Computed values

Calculations on a neutral Ga vacancy defect (Vac_Ga) in gallium aluminum nitride Ga2AlN3 (No. 119) (calculated in a cell of 30 atoms) with PBEsol yield an average nearest-neighbor outward relaxation at the defect site of 0.177 Å and a greatest distance moved by any host atom of 0.183 Å.

Calculations on substitutional Ag on the Mg site (Ag_Mg) (site 1 of 3) in PbMg3Se2Te2 (No. 160) (1 out of 12) with rSCAN yield a largest local spin magnetic moment μ_spin of 0.127 Bohr magnetons.